DFT results

Q: What does DFT-r2SCAN give for h-WO3 in P63/mcm?
A: The electron mass m* in the basal (ab) plane is 0.74 mₑ and the electron effective mass along the c axis is 0.21 mₑ.
In experiments on WO3 (P21/c), the electron mass is 0.9 m_e (298 K, approximate value).

Task: estimate the DFT-r2SCAN result for Bi4Na2O7 in C2/c.
Answer: volume per atom 19.2 Å³ per atom

Task: estimate the DFT-r2SCAN result for Ni2Sc3Si3 in Cmcm.
Answer: reflectance at 450 nm 42 %, reflectance at 550 nm 47 %, reflectance at 633 nm 48 % and reflectance at 650 nm 48 %

Q: What does DFT-r2SCAN give for FeZrHf in C2/m?
A: The E_form is 0.02 eV atom⁻¹.

Q: What does r²SCAN+rVV10 shifted to the HSE06 gap give for Cu2Bi5K3S10 in Pnnm?
A: The refractive index na at 589 nm is 3.11, the nb(589 nm) is 3.30 and the refractive index along the c axis at 589 nm is 3.37.

Q: What does r²SCAN+U give for Mn2FeAlO6 in P1?
A: The distance to the convex hull is 50 meV per atom and the mass density is 4.88 g/cm^3.

Q: What does r²SCAN + SOC give for Cu2Pt9Co in P4/mmm?
A: The magnetocrystalline anisotropy coefficient is 0.14 MJ/m³ and the MAE is 0.16 meV per magnetic atom.

Task: estimate the DFT-r2SCAN result for ErPd2Si2 in I4/mmm.
Answer: width of the hyperbolic region 0.00 eV and mean ε2 over 800–2500 nm (interband only, no Drude term) 27